Computed values

compound, system, theory, remark, "O 1s binding energy shift in the initial-state approximation, relative to the O mean in the pristine film [eV]", "O 1s BE shift (initial state only, same atom, defective minus pristine) [eV]"
amorphous In-Zn oxide (In:Zn = 1:5), "O atom (bonded to 3 Zn; 2.60 Å from the defect) at interstitial H (charge -1; as H on metal; nearest metals Zn at 1.7 Å, Zn at 1.7 Å, Zn at 2.9 Å, Zn at 3.1 Å and Zn at 3.2 Å)", DFT-r2SCAN, "not checked against measurements; a learned potential made the glass; usually not the lowest form at this charge; without the cell's charged background, about 0.2 eV higher per unit of positive charge; with the core hole its sign may differ", -0.85, -0.17
amorphous In-Zn mixed oxide with a molar In-to-Zn ratio of 1:1, "O atom (of a hydroxyl; neighbours Zn at 1.93 Å (which has 4 O), Zn at 1.94 Å (4 O); H at 0.980 Å; 0.98 Å from the defect) at interstitial H (charge -1; as a hydroxyl; nearest metals Zn at 2.5 Å, Zn at 2.6 Å, Zn at 2.7 Å, In at 2.9 Å and Zn at 3.2 Å)", DFT-r2SCAN, "not checked against measurements; a learned potential made the glass; it may ionize in a larger cell; metals trap two of the electrons, and in HSE06 such forms are almost never as stable as charge +1; without the cell's charged background, about 0.2 eV higher per unit of positive charge; with the core hole its sign may differ", 0.23, -0.27
amorphous oxide with a metal composition of In:Ga:Zn = 2:3:1, "O atom (bonded to 1 In and 2 Ga; 3.51 Å from the defect) at an O vacancy (charge +2; the missing O was bonded to 4 In; nearest metals In at 2.2 Å, In at 2.4 Å, In at 2.6 Å, Ga at 2.7 Å and In at 2.8 Å)", DFT-r2SCAN, "not checked against measurements; a learned potential made the glass; without the cell's charged background, about 0.2 eV higher per unit of positive charge; with the core hole its sign may differ", -0.21, 0.05
amorphous In-Zn mixed oxide with a molar In-to-Zn ratio of 2:1, "O atom (bonded to 3 In and 1 Zn; 3.93 Å from the defect) at interstitial H (charge -1; as H on metal; nearest metals In at 1.8 Å, In at 2.1 Å, In at 2.4 Å, Zn at 3.0 Å and Zn at 3.1 Å)", DFT-r2SCAN, "not checked against measurements; a learned potential made the glass; usually not the lowest form at this charge; without the cell's charged background, about 0.2 eV higher per unit of positive charge; with the core hole its sign may differ", 0.40, -0.18
amorphous oxide with a metal composition of In:Ga:Zn = 3:1:1, "O atom (bonded to 2 In, 1 Ga and 1 Zn; 3.22 Å from the defect) at an O vacancy holding one H (charge +1; as H on metal; the missing O was bonded to 3 In and 1 Zn; nearest metals In at 2.1 Å, In at 2.2 Å, Zn at 2.6 Å, In at 2.7 Å and Zn at 2.9 Å)", DFT-r2SCAN, "not checked against measurements; a learned potential made the glass; without the cell's charged background, about 0.2 eV higher per unit of positive charge; with the core hole its sign may differ", 0.23, 0.02
amorphous Ga-Zn mixed oxide with a molar Ga-to-Zn ratio of 2:1, "O atom (bonded to 2 Ga and 1 Zn; 3.82 Å from the defect) at an O vacancy holding one H (charge -1; as H on metal; the missing O was bonded to 3 Ga; nearest metals Ga at 1.7 Å, Ga at 1.8 Å, Ga at 2.2 Å, Zn at 2.9 Å and Ga at 3.1 Å)", DFT-r2SCAN, "not checked against measurements; a learned potential made the glass; metals trap two of the electrons; without the cell's charged background, about 0.2 eV higher per unit of positive charge; with the core hole its sign may differ", -0.10, -0.06
amorphous Ga-Zn oxide (Ga:Zn = 5:1), "O atom (bonded to 2 Ga and 1 Zn; 3.11 Å from the defect) at an O vacancy (charge +2; the missing O was bonded to 3 Ga; nearest metals Ga at 1.8 Å, Ga at 1.9 Å, Ga at 2.6 Å, Ga at 3.2 Å and Ga at 3.3 Å)", DFT-r2SCAN, "not checked against measurements; a learned potential made the glass; includes a lasting rearrangement of the glass; without the cell's charged background, about 0.2 eV higher per unit of positive charge; with the core hole its sign may differ", -0.39, -0.10
amorphous In-Ga mixed oxide with a molar In-to-Ga ratio of 1:2, "O atom (bonded to 2 In and 1 Ga; 3.13 Å from the defect) at interstitial H (charge -1; as H on metal; nearest metals In at 1.9 Å, In at 2.0 Å, Ga at 3.2 Å, Ga at 3.2 Å and In at 3.5 Å)", DFT-r2SCAN, "not checked against measurements; a learned potential made the glass; usually not the lowest form at this charge; includes a lasting rearrangement of the glass; without the cell's charged background, about 0.2 eV higher per unit of positive charge; with the core hole its sign may differ", -0.01, 0.04
amorphous oxide with a metal composition of In:Ga:Zn = 2:1:2, "O atom (bonded to 3 In and 1 Zn; 3.34 Å from the defect) at interstitial H (charge +1; as a hydroxyl; nearest metals Zn at 2.5 Å, In at 2.7 Å, Zn at 2.7 Å, In at 2.8 Å and In at 3.5 Å)", DFT-r2SCAN, "not checked against measurements; a learned potential made the glass; includes a lasting rearrangement of the glass; without the cell's charged background, about 0.2 eV higher per unit of positive charge; with the core hole its sign may differ", 0.09, 0.01
amorphous In-Zn mixed oxide with a molar In-to-Zn ratio of 5:1, "O atom (bonded to 4 In; 2.79 Å from the defect) at an O vacancy holding two H (charge 0; as two H on metals; the missing O was bonded to 2 In and 1 Zn; nearest metals Zn at 1.9 Å, In at 2.2 Å, In at 2.4 Å, Zn at 3.2 Å and In at 3.4 Å)", DFT-r2SCAN, not checked against measurements; a learned potential made the glass; the structure isn't a minimum in HSE06; with the core hole its sign may differ, 0.20, 0.18
amorphous oxide with a metal composition of In:Ga:Zn = 2:1:3, "O atom (bonded to 1 In and 2 Ga; 3.97 Å from the defect) at interstitial H (charge -1; as a hydroxyl; nearest metals Zn at 2.3 Å, Zn at 2.3 Å, Zn at 2.5 Å, Zn at 2.6 Å and Zn at 2.8 Å)", DFT-r2SCAN, "not checked against measurements; a learned potential made the glass; metals trap two of the electrons, and in HSE06 such forms are almost never as stable as charge +1; includes a lasting rearrangement of the glass; without the cell's charged background, about 0.2 eV higher per unit of positive charge; with the core hole its sign may differ", 0.17, 0.08
amorphous In-Zn mixed oxide with a molar In-to-Zn ratio of 1:3, "O atom (bonded to 3 In and 1 Zn; to 2 In and 2 Zn without the defect; 3.13 Å from the defect) at an O vacancy holding one H (charge +1; as H on metal; the missing O was bonded to 3 In and 1 Zn; nearest metals In at 2.0 Å, In at 2.3 Å, Zn at 2.6 Å, In at 2.7 Å and In at 3.6 Å)", DFT-r2SCAN, "not checked against measurements; a learned potential made the glass; without the cell's charged background, about 0.2 eV higher per unit of positive charge; with the core hole its sign may differ", -0.02, 0.02